PW91 run on GeS, atomically thin sheet finished: orientationally averaged effective hole mass (harmonic average) = 0.621 m_0